{"compound": "the gas-phase dissociation Zn(OH)(hfac) → Zn(hfac) + OH", "system": "hfac: hexafluoroacetylacetonato", "method": "PBE0-D3(BJ)//ωB97X-D3(BJ)", "remark": "not checked against measurements", "bond dissociation energy (BDE) at 0 K [eV]": 3.96}
{"compound": "Br2 adsorbed on a bare TiN(100) slab", "system": "coverage 0.86 per nm², reacted: split into 2 × Br (on Ti), 1 Br-Br bond opened", "method": "RPBE", "remark": "the same calculation in r2SCAN+rVV10 missed its lab check", "reaction energy for chemisorption from the gas, with reaction at the surface (negative = exothermic) [eV]": -3.78}
{"compound": "one vanadium atom on an unsupported 1H-MoSe2 monolayer with a pair of selenium vacancies stacked directly above one another in the two faces", "method": "r²SCAN+rVV10", "remark": "not checked against measurements; leaving the opening costs more", "cross-layer diffusion barrier starting at the landing site [eV]": 1.55}
{"compound": "gas-phase dissociative electron attachment e⁻ + BBr3(NCMe) → BBr3⁻ + MeCN", "system": "NCMe: acetonitrile", "method": "ωB97M-V//ωB97X-D3(BJ)", "remark": "not checked against measurements", "thermochemical threshold Eth(0 K) [eV]": -0.33}